DFT results

In-Ga-Zn oxide (amorphous, 2:1:2 metal atomic ratio), O atom (neighbours Ga at 1.87 Å (which has 4 O), In at 2.08 Å (5 O), In at 2.19 Å (6 O); 3.76 Å from the defect) at an O vacancy (charge 0; the missing O was bonded to 2 In, 1 Ga and 1 Zn; nearest metals Zn at 1.5 Å, Ga at 1.6 Å, In at 2.7 Å, In at 2.7 Å and Zn at 3.2 Å); HSE06 on r²SCAN geometries (remark: such values missed their lab check; a learned potential made the glass); ¹⁷O QCC (C_Q): 4.03 MHz; asymmetry parameter η of the electric field gradient tensor: 0.32
In-Ga-Zn oxide (amorphous, 10:1:1 metal atomic ratio), O atom (bonded to 2 In and 1 Ga; 2.93 Å from the defect) at an O vacancy holding one H (charge +1; as H on metal; the missing O was bonded to 2 In and 1 Ga; nearest metals In at 1.8 Å, In at 2.2 Å, Ga at 2.8 Å, In at 3.2 Å and In at 3.6 Å); HSE06 on r²SCAN geometries (remark: such values missed their lab check; a learned potential made the glass); ¹⁷O QCC (C_Q): 5.33 MHz